First-principles data

## cubic BaSrIn (space group F-43m)
r2SCAN results
formation energy per atom: -0.34 eV/atom

## ferroelectric LiNbO3 (space group R3c), +1.2% shear strain between [0001] and [1-100]
PBEsol results
softest optical mode frequency at q = 0 (negative if unstable): 146.9 cm^-1
mean high-frequency relative permittivity: 5.442
static refractive index n(0) averaged over directions: 2.333
lab value: unstrained LiNbO3 (R3c): electronic permittivity 4.5 (single crystal, at 1060 nm, square of refractive index at 1.06 um), refractive index 2.2 (at 1060 nm, 298 K)